Calculated properties

Q: What does a mean-field microkinetic model on rev-vdW-DF2 (worse than guessing on published processes) give for thermal ALD of Ni on Ni(111) using Ni(dmap)2 followed by H2O (doses: 10 Pa for 2 s then 100 Pa for 10 s, with 5 s purges, dmap: 1-dimethylamino-2-propoxide) (remark: this model missed its lab check; may miss an oxide, with no Hubbard U; the model has no sink for the precursor's carbon, so any that stays limits growth; rests on which adsorbates are assumed to crowd each other; the precursor may go on decomposing, so the real window may end far lower; the film may be impure)?
A: The ALD window start temperature (temperature scan 50 to 400 °C) is 250 °C.